DFT results

Compound & Symmetry & Case & Theory & Remark & Result \\
\hline
rhodium aluminide (RhAl) & Pm-3m & one I atom captured by the Al monovacancy & RPBE on rescaled r²SCAN geometries & not checked against measurements; the small cell strains the interstitial, raising its energy & base-10 logarithm of the number of vacancies per host atom needed to bind half of the iodine atoms at 100 °C -91.2; base-10 logarithm of the number of vacancies per host atom needed to bind half of the iodine atoms at 400 °C -50.5; base-10 logarithm of the number of vacancies per host atom needed to bind half of the iodine atoms at 800 °C -31.6 \\
gas-phase oxygen transfer Ir(acac)(cod) + N2O → IrO(acac)(cod) + N2 & - & acac: acetylacetonate, cod: 1,5-cyclooctadiene & r²SCAN-D4//ωB97X-D3(BJ) & the same calculation in ωB97M-V missed its lab check on activation energies; spin-contaminated; strong spin-orbit coupling is left out; a far lower saddle may exist & enthalpy of the singlet transition state relative to the separated reactants at 298 K 120.3 kJ mol⁻¹ \\
slab model of the antipolar orthorhombic Pbca Hf0.5Zr0.5O2 (100) surface (free-standing, 6 cation layers) & - & indexed on a 10.0 × 5.2 × 5.1 Å cell, Hf and Zr in alternate planes, with 1 × (O replaced by 2 Cl) on each face per 27 Å² cell & PBEsol on r²SCAN+rVV10 geometries & not checked against measurements; the bare film is only metastable & oxygen-to-chlorine substitution energy of the bare film per O replaced by 2 Cl (reactant HCl, byproduct H2O, negative if favorable) -1.391 eV \\
Rh(cyclo[CCH2CH2CHCHCH2CH2CH])(a) → Rh(a) + cyclo[CCH2CH2CHCHCH2CH2CH](a) on the Rh(211) facet precovered by O at 15.0 per nm² & - & 1.07 nm² cell & RPBE//rev-vdW-DF2 & the surface itself rearranges; the search may have missed a lower arrangement of the layer; a lower path may have been missed; only an estimate, as no saddle converged & forward barrier E_a,fwd, referenced to the adsorbed reactant 1.61 eV \\
free-standing 1T-PtS2 monolayer with Si at the S site & - & - & r²SCAN+rVV10 & the same atoms are lower as another defect; a lower bound, as the guest's own compounds aren't counted; not checked against measurements & formation energy at q = 0 under platinum-rich conditions with diamond-cubic silicon as the Si source 0.90 eV; formation energy at q = 0 under sulfur-rich conditions with diamond-cubic silicon as the Si source 1.45 eV \\
amorphous Si2N2O surface with 1.7 NH2/nm², 3.4 OH/nm² and 3.4 NH/nm² & - & etch step (*N)(*O)2Si(NH2) + HF(g) + H2O(g) → (*O)2SiF(NH2) + *NH + H2O(g) (HF breaking the Si-N back bond, with H2O as the proton's relay), at the Si that starts bonded to O at 1.63, O at 1.64, N at 1.71 and N at 1.72 Å, whose 1.72 Å bond breaks, 1.18 nm² cell & HSE06-D3(BJ)//r²SCAN+rVV10 & r2SCAN+rVV10 missed its lab check on barriers; a higher saddle may lie on the way; its edge-sharing tetrahedra may be unusually reactive; one patch of a glass that a learned potential made; one site of one small amorphous model; the surface is metastable, as it has a lower form & energy barrier from the adsorbed reactants to the transition state 1.42 eV; transition state energy E_TS referenced to the free reactants -0.16 eV; reverse barrier from an intermediate 1.03 eV \\
AlCl4 adsorbed on θ-CuAl2(101) (Al/Cu-terminated) & - & - & rev-vdW-DF2 & some starts fell apart, so it may be short-lived & adsorbate net charge from Bader charge analysis -0.92 e; adsorbate-induced work function change, one adsorbate per 1.41 nm² 0.55 eV; highest harmonic vibrational frequency of the adsorbate 558 cm⁻¹ \\
reaction Pt(MeCp)(CH3)3(g) + 9 H2O(g) → Pt(s) + 9 CO(g) + 17 H2(g) & - & - & RPBE//rev-vdW-DF2 & this method missed its lab check, putting depositions too far uphill & reaction energy from total electronic energies 13.73 eV; thermodynamic driving force as ΔG of reaction at 200 °C, each gas at 1 bar 0.52 eV; thermodynamic driving force as ΔG of reaction at 300 °C, each gas at 1 bar -1.49 eV; thermodynamic driving force as ΔG of reaction at 400 °C, each gas at 1 bar -3.54 eV \\
InGaZnO4 (amorphous) & - & O atom (bonded to 2 In and 1 Ga; to 3 In and 1 Ga without the defect; 3.57 Å from the defect) at interstitial H (charge +1; as a hydroxyl; nearest metals Ga at 2.3 Å, In at 2.5 Å, Zn at 2.5 Å, In at 2.8 Å and In at 3.4 Å) & LAK on r²SCAN geometries & such values missed their lab check; a learned potential made the glass; includes a lasting rearrangement of the glass & ¹⁷O C_Q 3.16 MHz \\
ordered Mg0.25Zn0.75Se & P-43m & Ti replacing Zn, an ordered alloy & HSE06 & less sure for a partly filled d or f shell; the host's gap may be too narrow; this method missed its lab check & (2+/+) charge transition level above the VBM 0.40 eV; (2+/+) charge transition level below the CBM 2.24 eV; (+/0) charge transition level above the VBM 1.59 eV; donor ionization energy (+/0) 1.05 eV \\
interstitial O in amorphous In-Ga-Zn oxide (In:Ga:Zn = 1:1:2) & - & at a site where it rests at charge 0 as a peroxide ion, with O bonded to Ga at 1.89 Å, Ga at 1.97 Å, and O bonded to Zn at 2.10 Å, In at 2.14 Å & DD-PBE0 & a learned potential made the glass; not checked against measurements, and a related check on crystals missed; a single hole may be bound too weakly; one site in one model; includes a lasting rearrangement of the glass; a lower form of another sort isn't counted & (-/2-) charge transition level below the CBM 2.16 eV; (-/2-) charge transition level above the VBM 1.41 eV \\
Si vacancy near the interface of a SiO2 layer on 4H-SiC(1-100) & - & 1.1 Å into the 4H-SiC from interface 2, at a site bonded to 3 C + 1 O & r²SCAN & one site in one model; the defect moves or rebonds away from this site; includes a wider rearrangement of the stack; its rebonding leaves an atom further out short of a bond; a broken-symmetry spin state; the same calculation in HSE06 missed its lab check & E(0/-2) − E_V in terms of the 4H-SiC valence band edge 1.72 eV \\
amorphous In-Ga-Zn oxide (In:Ga:Zn = 2:1:3) & - & In atom (bonded to 5 O at 2.05 to 2.18 Å), defect-free, quenched sample 7 & r²SCAN & such values missed their lab check, which had only other elements; a learned potential made the glass & quadrupole coupling constant C_Q of ¹¹⁵In 159 MHz; quadrupolar asymmetry parameter η_Q 0.15 \\
Hf0.5Zr0.5O2 in the antipolar Pbca structure, dual-substituted on the cation sublattice with 9.38% Ga and 9.38% P & - & stress-free, one quasi-random Hf13Zr13Ga3P3O64 cell & r²SCAN+rVV10 & - & ECN of Ga 5.0; mean Ga bond length 1.969 angstrom; ECN of Hf 6.5; mean Hf bond length 2.120 angstrom; ECN of Zr 6.4; mean Zr bond length 2.132 angstrom \\
amorphous gallium zinc oxide with an atomic Ga:Zn ratio of 5:1 & - & O atom (bonded to 3 Ga at 1.85 to 1.89 Å) (the 2nd highest in coupling of 4 such), defect-free, quenched sample 8 & HSE06 on r²SCAN geometries & such values missed their lab check; a learned potential made the glass & ¹⁷O C_Q 5.99 MHz \\
interstitial H near the interface of amorphous SiO2 on β-Ga2O3(010) & - & 5.3 Å into the β-Ga2O3 from interface 2, bonded to 1 O at charge +1, bonded to 1 O at charge -1, Fermi level at the VBM of β-Ga2O3, against H2 molecules & HSE06 & one site in one model; not checked against measurements & formation energy (q = +1) -3.01 eV \\
O_i in amorphous In2O3 & - & at a site where it rests at charge 0 as a peroxide ion, with O bonded to In at 2.15 Å, In at 2.40 Å, and O bonded to In at 2.20 Å, In at 2.23 Å, In at 2.26 Å & HSE06 (relaxed in HSE06) & a learned potential made the glass; not checked against measurements, and a related check on crystals missed; one site in one model; a lower form of another sort isn't counted & (0/-) charge transition level below the CBM -0.09 eV; (-/2-) charge transition level below the CBM 1.21 eV; acceptor ionization energy (0/-) 2.10 eV; (-/2-) charge transition level above the VBM 0.80 eV \\
oxygen vacancy in 1:1:1 amorphous In-Sn-Zn oxide (In:Sn:Zn cation ratio) & - & - & r²SCAN & a learned potential made the glass; not checked against measurements; the RPA puts such levels lower in energy; leaves out sites that trap nothing; some of its traps are shallow in r2SCAN, and may ionise in a larger cell & σ of ε(+2/0) over sites 0.40 eV; σ[ε(+2/0)] over sites, any downhill hops included for each charge state 0.31 eV; σ_sites of the +2/0 transition level, both charges at a single site 0.33 eV \\
tantalum metal (Ta) & Im-3m & Zn_i migration & optB86b-vdW on r²SCAN geometries & not checked against measurements; activation energies built on it missed their lab check & migration barrier in all three dimensions 0.22 eV \\
abstraction Al(C2H5)3(g) + H(g) → Al(CH3CH)(C2H5)2(g) + H2(g) & - & - & transition-state theory with Eckart tunneling on r²SCAN-D4//ωB97X-D3(BJ) & - & log10 rate constant (cm3 molecule-1 s-1, 100 °C, high-P limit) -9.1; log10 rate constant (cm3 molecule-1 s-1, 200 °C, high-P limit) -9.2; log10 rate constant (cm3 molecule-1 s-1, 300 °C, high-P limit) -9.3; log10 rate constant (cm3 molecule-1 s-1, 400 °C, high-P limit) -9.4 \\
P solute at the Σ13(510)[001] symmetric tilt grain boundary of fcc Cu & - & substituting for Cu, 1.02 solute atoms per nm² & r²SCAN & - & shortest P–Cu interatomic distance 2.26 angstrom; Bader-analysis charge state of the phosphorus solute (negative = electrons gained) -0.56 e; expansion normal to the boundary relative to the clean boundary -0.02 angstrom \\
interstitial H near the Si3N4/Si(111) interface & - & 1.3 Å into the amorphous Si3N4 from interface 2, bonded to 1 N at charge +1, bonded to 1 N at charge -1, Fermi level at the VBM of Si, against H2 molecules & HISS & one site in one model; its rebonding leaves an atom further out short of a bond; the H stays a proton, with its electrons on the stack's own atoms; not checked against measurements & formation energy (q = 0) 0.61 eV \\
galena (lead sulphide) & - & Ru replacing Pb & r²SCAN+rVV10 with HSE06 band edges & this method missed its lab check on levels & E_ZPL (hole capture, initial charge 0) 0.58 eV; lattice reorganization energy λ (h⁺ capture, initial q = 0) 0.17 eV; PL band width W(300 K) for hole capture by the 0 state 0.22 eV \\
N-covered Ir(100) at a coverage of 10.2 N atoms/nm², starting from the clean surface & - & reaction 1/2 N2(g) → N(surface), 1.18 nm² cell & RPBE//r²SCAN+rVV10 & r2SCAN+rVV10 missed its lab check; a rebuilt layer, which a real surface needn't reach & mean differential reaction energy over the range from zero to this coverage 0.53 eV; interval-averaged reaction energy (coverage from 6.8/nm² to the current coverage) 1.22 eV \\